formula & space group & case & method & remark & result & experimental value \\
\hline
MnPd$_{2}$In & #225 & - & LDA (VWN) & - & magnetic moment 1.04 μB per atom & - \\
RuCu$_{5}$Al$_{4}$ & #156 & - & r2SCAN & - & density of states within about 0.2 eV of the Fermi level 0.390 states/eV per atom; spin polarisation near the Fermi level 1.43 %; largest spin moment on one atom 1.036 μB & - \\
Zr8Nb & I4/mmm & - & BEEF-vdW & doubtful: it includes the strain energy of another functional's geometry & formation energy 0.08 eV per atom & - \\
Au$_{2}$Co$_{2}$TeO$_{6}$ & #12 & +3% (010) biaxial strain & PBEsol+DMFT & - & largest lasting moment of a d shell in the paramagnet 2.879 μB; largest instantaneous moment of a d shell 2.903 μB & - \\
Mn$_{2}$N (dimanganese nitride) & #60 & collinear AFM, moments changing sign from one (100) plane to the next & optB88-vdW & - & density of states within about 0.4 eV of the Fermi level 1.335 states/eV per atom; largest spin moment on one atom 0.000 μB & Mn2N (orthorhombic, Pbcn): ordered moment = 1.6 μB (for Mn, 120 K) \\
B2 VRu & Pm-3m & started as CsCl type & PET-OMat-S (machine-learned potential) & - & formation energy -0.22 eV per atom & - \\
SbS & P-3m1 & +0.5% biaxial strain in the (0001) plane & PET-OMat-S+D3(BJ) (machine-learned potential) & - & volume 25.1 Å³ per atom & - \\
Cd8SeS3Te4 & Pm & at 4 GPa & PBEsol+D3 & doubtful: the gap is so narrow that the bands may be crossed or inverted & computed smallest direct gap 0.041 eV & - \\